MgCsN3O6 (R3, No. 146)
functional: r2SCAN
cell volume per atom: 13.6 Å³/atom

Ba3Ca4O7 (Immm)
functional: optB88-vdW
effective mass of electrons: 0.70 m_e

PtCs2Cl2Br2 (Pmm2, No. 25), biaxially strained by -3% in the (001) plane
functional: PBEsol
static dielectric constant: 5.1

HfZr3C4 (I4/mmm)
functional: HSE06
heat of formation: -1.02 eV atom⁻¹

GaSmSe2 (Pm, No. 6)
functional: mBEEF
average DOS within approximately ±0.2 eV of the Fermi level: 0.731 states/eV per atom
average electron speed at the Fermi level: 1.859 10⁵ m/s
electron spin polarization in an energy window around EF: 61.17 %
maximum atom-resolved spin moment: 5.380 μB

Ag2CdZrS4 (I-42m)
functional: PET-MAD-S 1.6 (machine-learned potential)
cell volume per atom: 24.6 Å³/atom

CrHfSi2C4 (P3m1, No. 156), with the lattice vectors of HfMoSi2C4
functional: r2SCAN
total magnetic moment per atom: 0.25 μ_B/atom

CsK4Cl5 (Immm)
functional: r2SCAN
heat of formation: -2.22 eV atom⁻¹

Pb4S2SeTe (P4mm, No. 99)
functional: LDA
calculated minimum direct energy gap: 0.572 eV

MgAgZn2 (P4/mmm)
functional: SevenNet-0 (machine-learned potential)
incompressibility: 60 GPa

BeZn2Se3 (Imm2), on the lattice of BeZn2S3
functional: HSE06
calculated minimum direct energy gap: 3.497 eV

SnZrSc (I4mm, No. 107)
functional: AM05
cell volume per atom: 21.7 Å³/atom

MoAl (Cm)
functional: LDA
remark: doubtful: it includes the strain energy of another functional's geometry
heat of formation: -0.14 eV atom⁻¹

Na2Li2TiO4 (C2/m)
functional: r2SCAN
heat of formation: -2.41 eV atom⁻¹

SnLiAs (R-3m, No. 166), -3% (10-10) biaxial strain, out-of-plane dimension fixed
functional: SOGGA
remark: without LO-TO splitting
top zone-centre optical mode: 376 cm-1

AgNa2Cl3 (Immm, No. 71), biaxially strained by +1% in the (001) plane
functional: PET-OMat-S+D3(BJ) (machine-learned potential)
cell volume per atom: 21.6 Å³/atom